- Ti4NiC2 [No. 63]: DFT (r2SCAN) mean Bader charge (Ti) 1.47 e, mean Bader charge (Ni) -1.82 e, mean Bader charge (C) -2.03 e
- NaBaCeCl6 [P-31c]: r2SCAN+U nearest neighbours (Ce–Cl) 2.77 Å, nearest neighbours (Na–Cl) 2.80 Å, nearest neighbours (Ba–Cl) 3.09 Å
- Pd3Ag [No. 139]: DFT (r2SCAN) electrons per atom (filled shells, Pd 4d) 9.4, band centre from the Fermi level (filled shells, Pd 4d) -2.23 eV, electrons per atom (filled shells, Ag 4d) 9.8, band centre from the Fermi level (filled shells, Ag 4d) -4.15 eV
- Ca3Ga2Si3O12 garnet: DFT (r2SCAN) gap slope with pressure 56.3 meV/GPa, computed gap slope with log volume -9.23 eV, computed least direct gap slope with log volume -9.23 eV, hydrostatic bulk modulus 164 GPa
- brannerite-type magnesium metavanadate: r2SCAN+rVV10 gap slope with pressure 62.3 meV/GPa, computed gap slope with log volume -1.74 eV, computed least direct gap slope with log volume 0.09 eV, hydrostatic bulk modulus 28.0 GPa
- SrMnPF [No. 129]: DFT (r2SCAN) electrons per atom (filled shells, Mn 3d) 5.6, band centre from the valence band top (filled shells, Mn 3d) -2.89 eV, electrons per atom (filled shells, P 3p) 4.5, band centre from the valence band top (filled shells, P 3p) -2.77 eV, electrons per atom (filled shells, F 2p) 5.8, band centre from the valence band top (filled shells, F 2p) -6.13 eV
- Sn4AsSe6 [Cc]: r2SCAN+rVV10 nearest neighbours (As–Se) 2.38 Å, nearest neighbours (Sn–Se) 2.66 Å
- MnFeZnN [R3m]: DFT (r2SCAN) nearest neighbours (Fe–N) 1.99 Å, nearest neighbours (Mn–N) 2.01 Å, nearest neighbours (Fe–Zn) 2.68 Å
- Sr2Ag4Ga3Al [No. 115]: DFT (r2SCAN) colour CIELAB (L*) 89, colour CIELAB (a*) -2, colour CIELAB (b*) 7, colour CIELAB (C*) 7
- NaAcO2 [I41/amd]: DFT (r2SCAN) computed least direct gap with spin-orbit coupling 2.41 eV
- LaY4Te6 [No. 63]: r2SCAN+rVV10 electrons per atom (filled shells, Te 5p) 4.5, band centre from the Fermi level (filled shells, Te 5p) -4.00 eV
- TlNiCrCl6 [No. 149]: r2SCAN+U+rVV10 shifted to the HSE06 gap refractive index at long wavelengths 1.93, electronic permittivity 3.72, refractive index at 589 nm 1.99, birefringence at long wavelengths 0.016, birefringence at 589 nm 0.020, Abbe number 18
- Ag3TaF8 [C2/c]: DFT (r2SCAN) distance to the next valence band 0.00 eV
- CaAu8Zn2 [C2/m]: DFT (r2SCAN) elastic constant (C11) 118 GPa, elastic constant (C12) 119 GPa, elastic constant (C13) 87.4 GPa, elastic constant (C22) 150 GPa, elastic constant (C23) 102 GPa, elastic constant (C33) 137 GPa
- NaPaSe2S [No. 63]: r2SCAN+rVV10 computed least direct gap with spin-orbit coupling 1.40 eV
- CaCoIrAs2 [No. 119]: DFT (r2SCAN) formation energy -0.6 eV/atom